{"compound": "CsRb3Cd2Sn2", "space_group": "Pm", "system": "neutral Rb vacancy (site 1 of 3), 32-atom cell, from the pure elements", "method": "TM", "remark": "doubtful: it includes the strain energy of another functional's geometry", "formation energy [eV]": 1.32}
{"compound": "Li₂H₈AsPC₂O₆", "space_group": "P2₁, No. 4", "method": "PBEsol", "electron effective mass [electron masses]": 0.63}
{"compound": "Rb2AgCoCl6", "space_group": "Fm-3m", "system": "Au substituting for Co, 1 in 4", "method": "r2SCAN+rVV10", "remark": "doubtful: the moment doesn't fit the electron count, so bands are partly filled on this k-mesh", "net spin moment of the cell [μB]": 6.75, "largest spin moment on one atom [μB]": 2.277}
{"compound": "(101) VTi₄Ge₃ surface", "space_group": "I4/mcm, No. 140", "system": "11.1 Å film", "method": "r²SCAN", "surface energy [J/m²]": 2.00}
{"compound": "Ga₆Ni₂Co", "space_group": "P3̄m1, No. 164", "method": "HSE06", "density of states within about 0.4 eV of the Fermi level [states/eV per atom]": 0.370}
{"compound": "Cu₂PdSc₈", "space_group": "C2/m, No. 12", "method": "HSE12", "density of states within about 0.4 eV of the Fermi level [states/eV per atom]": 0.513}
{"compound": "Sn₂Co", "space_group": "I4/mcm, No. 140", "method": "rSCAN", "density of states within about 0.4 eV of the Fermi level [states/eV per atom]": 0.510}
{"compound": "BaGeP₂", "space_group": "I4̄2d, No. 122", "system": "neutral missing P atom, 32-atom cell, from the pure elements", "method": "SOGGA", "remark": "doubtful: it includes the strain energy of another functional's geometry", "formation energy [eV]": 1.27}
{"compound": "IrV₃Zr₂", "space_group": "R3̄m, No. 166", "system": "Pt atom occupying an Ir lattice site, 12.5% Pt", "method": "PBEsol", "remark": "doubtful: the average over energy may be far from the value at the Fermi level itself, and can even change the other way", "density of states within about 0.4 eV of the Fermi level [states/eV per atom]": 0.902}
{"compound": "Nb10Si6C", "space_group": "P-31m", "system": "neutral Nb vacancy (site 3 of 3), 34-atom cell", "method": "r2SCAN+D3(BJ)", "density of states within about 0.4 eV of the Fermi level [states/eV per atom]": 0.435}
{"compound": "ZnSrAsF", "space_group": "P4/nmm, No. 129", "method": "PBEsol", "volume [Å³ per atom]": 18.7}
{"compound": "AlNb", "space_group": "P4/nmm, No. 129", "method": "SevenNet-l3i5 (machine-learned potential)", "elastic constant C44 [GPa]": 59.36, "Poisson's ratio (Hill average)": 0.362, "longitudinal speed of sound in a polycrystal [km/s]": 5.604, "transverse speed of sound in a polycrystal [km/s]": 2.605, "elastic Debye temperature [K]": 338.6}
{"compound": "Al₄NiPtIr₂", "space_group": "P4mm, No. 99", "system": "neutral missing Al atom (next to 6 Al, 4 Ir and 4 Pt), 32-atom cell, from the pure elements", "method": "HSE06", "remark": "doubtful: it includes the strain energy of another functional's geometry", "formation energy [eV]": 2.27}
{"compound": "AlZn₂Mg₂", "system": "thin film exposing the (100) face, about 13 Å thick (on the ordered crystal's own axes), with Ca for the outermost Mg", "method": "PBEsol", "work function [eV]": 2.86}
{"compound": "(110) Ir₂TaZr surface", "space_group": "P4/mmm, No. 123", "system": "8.4 Å film", "method": "r2SCAN+SOC", "surface energy [J/m²]": 2.43}
{"compound": "(111) Ni₃Rh surface", "space_group": "Pm3̄m, No. 221", "system": "8.2 Å film", "method": "PBEsol", "surface energy [J/m²]": 2.22}